Calculated properties

Crystal; Symmetry; System; Theory; Remark; Result
rearranged form of bare monoclinic HfO2(001), then modified (O replaced by 2 Cl: 5.7 per nm²); -; recoil ejection of HfCl4 from the surface, kick along the outward normal to the group HfCl4 as a whole with ligands that it shared with its neighbours, which has 1 Hf-O and 2 Cl-Hf bonds to the surface and whose Hf lies 1.98 Å below the highest atom, 1.06 nm² cell at 0 K, one trajectory after a recoil of 3.703 eV; r2SCAN molecular dynamics; may be off, as the trajectory didn't conserve energy well; "potential energy change at 497.03 fs 2.77 eV; potential energy change at 590.02 fs 2.91 eV"
clean wurtzite ZnO(10-10); -; "Si atom (in Cl3Si; bonded to 3 Cl, and to Zn of the surface) of the adsorbed product of the step Si2Cl6 → SiCl3* + SiCl3* (SiCl3 = trichlorosilyl), θ = 0.75 nm⁻²"; r2SCAN on r2SCAN+rVV10 geometries; the product may have lower forms; "ground-state Bader charge of Si 1.88 e; Bader charge of Si with the core hole (hole charge included) 1.43 e; adsorbate Bader electron gain in the core-hole state (overstates charge transfer) 0.43"
amorphous In-Ga-Zn oxide (In:Ga:Zn = 1:3:6); -; O atom (bonded to 1 Ga and 2 Zn at 1.79 to 1.93 Å), defect-free, quenched sample 5; HSE06 on r2SCAN geometries; "such values missed their lab check; a learned potential made the glass"; C_Q(¹⁷O) 5.47 MHz
reaction Rh(EtCp)(cod)* → Rh(cyclo[CH2CH2CHCHCH2CHCHCH])(EtCp)* + H* on Rh(211) precovered with 7.9 O per nm²; -; 1.78 nm² cell, cod: 1,5-cyclooctadiene; RPBE//rev-vdW-DF2; "the layer rearranges into a higher form than its reference, and a lower one may exist; it binds differently on the clean surface"; transition-state destabilization relative to the clean surface, both energies referenced to the gas (positive = less stable) 2.01 eV
shorted parallel-plate capacitor made of (0001)-oriented WZ ZnO and (111)-oriented, vanadium-terminated VN electrodes; -; 8-cation-layer monodomain film, rock-salt VN electrodes strained to match it; LDA on r2SCAN+rVV10 geometries; "the same calculation in r2SCAN+rVV10 missed its lab check; an electrode reconstructed; an interface reacted; carriers spilled into the film in r2SCAN+rVV10, so barriers and fields reflect a pinned band edge, not the interface; includes any change in the interface's bonding"; ferroelectric modulation of the electron barrier height (polarisation away from minus towards the electrode) -0.95 eV
amorphous Al2O3 with a surface OH density of 7.2 nm⁻²; -; C atom (bonded to 3 H and C) of intact adsorbed HexSH, θ = 0.45 nm⁻²; r2SCAN on r2SCAN+rVV10 geometries; "one small patch, and a learned potential made the glass; the surface is metastable, as it has a lower form"; "ground-state Bader charge of C -0.03 e; Bader charge of C with the core hole (hole charge included) -1.12 e; adsorbate Bader electron gain in the core-hole state (overstates charge transfer) 0.08"
RhF6* → RhF5* + F* on Si-terminated RhSi(011) (MnP type, b < a < c) with 7.6 Cl nm⁻² preadsorbed; -; cell cross-section 1.58 nm^2; r2SCAN+rVV10//rev-vdW-DF2; "the same calculation in rev-vdW-DF2 missed its lab check on clean surfaces' barriers; the layer rearranges into a higher form than its reference, and a lower one may exist; an adsorbed state may be short-lived; it may split as it lands"; activation barrier relative to the adsorbed reactant 0.19 eV
ruthenium metal; #194; Br adatom on the (0001) surface, close-packed A step (square-faceted riser), non-reconstructed (01-19) vicinal with terraces of mean width 10.5 Å bounded alternately by A and B steps, Br midway between steps at an hcp hollow site with 3 terrace Ru neighbors, line density 1 Br per 8.1 Å of step; DFT (PBEsol); converged only to about 0.04 eV; work function minus that of the bare surface -0.13 eV
gas-phase dissociative ionization e⁻ + Mn(OH)(hfac) → Mn(hfac) + OH⁺ + 2 e⁻; -; hfac: hexafluoroacetylacetonato; PBE0-D3(BJ)//ωB97X-D3(BJ); not checked against measurements; reaction threshold energy from thermochemistry at 0 K 17.14 eV
β-Si3N4(0001) with respective NH2 and NH surface densities of 6.0 and 6.0 nm⁻²; -; "reaction N-SiH2Cl* + N → N-SiHCl* + NH (hydrogen abstraction by a radical; following N-H* + SiH2Cl2 → N-SiH2Cl* + HCl; the grafted Si is bonded to one NH of the surface), slab area 1.50 nm² per cell"; r2SCAN+rVV10; -; "vibrational zero-point contribution to the energy barrier from the adsorbed state -0.12 eV; ΔE_ZPE of the TS, referenced to infinitely separated reactants -0.11 eV; ΔZPVE from isolated reactants to isolated products -0.06 eV"
pyridine adsorbed on bare IrO2(110); -; coverage 0.83 per nm², intact; vdW-DF2; "the same calculation in r2SCAN+rVV10 missed its lab check; the thin slab distorts"; adsorption energy (negative if bound) -2.32 eV
bare (111)-oriented Cu; -; "band of the symmetric Ru-O stretch of O bonded to three Cu and Ru (mixed with the antisymmetric Cu-O stretch of O bonded to three Cu and Ru; one mode per cell) at the reacting site after the step RuO4 → RuO3* + O*, supercell cross-section 0.9 nm²"; r2SCAN+rVV10; "not checked against measurements; the product may have lower forms"; IR intensity per cell with the field normal to the surface 1.5 km/mol